Simulation summary

formula	symmetry	case	theory	remark	result
Sr2CaPt4Ga3	P-4m2	neutral Pt vacancy (site 1 of 3), 30-atom cell	r²SCAN+SOC	-	electronic density of states near the Fermi level (within about 0.4 eV) 0.456 states/eV per atom
MnFe3Se4	P-42m	Te substituting for Se, 1 in 16	DFT-r2SCAN	doubtful: the cells may be in different spin or electronic states, so their differences needn't come from the stated change	electronic density of states near the Fermi level (within about 0.4 eV) 0.506 states/eV per atom; degree of spin polarisation around EF 25.41 %; total spin magnetic moment of the cell 1.067 μB
BaCa2Mg2Sn2	R-3m	point defect Ag_Mg, on 1 of 8 sublattice sites	r²SCAN+rVV10+SOC	-	electronic density of states near the Fermi level (within about 0.4 eV) 0.188 states/eV per atom
BaLaTi2O6	P4/mmm	point defect Hf_Ba, on 1 of 4 sublattice sites	HSEsol	-	electronic density of states near the Fermi level (within about 0.4 eV) 0.296 states/eV per atom
Y3InN2	P63/mmc	neutral Y interstitial, 36-atom cell	TASK	-	electronic density of states near the Fermi level (within about 0.4 eV) 0.239 states/eV per atom
Y2Ag2Mg3	C2/m	-	DFT (LDA)	-	electronic density of states near the Fermi level (within about 0.4 eV) 0.680 states/eV per atom
Hf3Ta2NbC6	Pmm2	-	AM05	-	electronic density of states near the Fermi level (within about 0.4 eV) 0.263 states/eV per atom
Hf6NbC4N3	Cm	neutral point defect V_Hf (site 5 of 6), 42 atoms per supercell	SG4	doubtful: the cells may differ in a second way, such as a distortion that only some of them made, so their differences needn't come from the stated change	electronic density of states near the Fermi level (within about 0.4 eV) 0.206 states/eV per atom
Ca2Zn4Ga3Si	P-4m2	neutral point defect V_Zn (site 3 of 3), 30 atoms per supercell	DFT-HSE06	-	electronic density of states near the Fermi level (within about 0.4 eV) 0.253 states/eV per atom
Zr2MnIr2NiAl2	P-4m2	-	DFT-HSE06	-	electronic density of states near the Fermi level (within about 0.4 eV) 0.291 states/eV per atom
Sc6RuCo	I4/mmm	-	DFT-r2SCAN	-	electronic density of states near the Fermi level (within about 0.4 eV) 0.752 states/eV per atom; degree of spin polarisation around EF 48.15 %; largest atomic spin magnetic moment 1.210 μB
SrPd4In	F-43m	point defect K_Sr, 25% K doping	HSEsol	doubtful	electronic density of states near the Fermi level (within about 0.4 eV) 0.336 states/eV per atom
Rh2Cu	P-3m1	-	DFT-PBEsol	-	electronic density of states near the Fermi level (within about 0.4 eV) 1.182 states/eV per atom
Pt2GeBi	Pbcm	-	DFT-HSE06	-	electronic density of states near the Fermi level (within about 0.4 eV) 0.369 states/eV per atom
CsCl-type RuAl	-	point defect Mo_Ru, on 1 of 16 sublattice sites	r²SCAN+rVV10	-	electronic density of states near the Fermi level (within about 0.4 eV) 0.600 states/eV per atom
Sc2Pt9Zn	P4/mmm	-	v2-sregTM	-	electronic density of states near the Fermi level (within about 0.4 eV) 0.670 states/eV per atom